When NaAuTe2 (space group P4/mbm, no. 127) is calculated with r2SCAN+rVV10, the magnetic moment per atom is 0.00 Bohr magnetons per atom.
We ran DFT (r2SCAN) on Ca2YNbO6 (space group P21/c, no. 14) and found that its magnetic moment per atom is 0.00 Bohr magnetons per atom.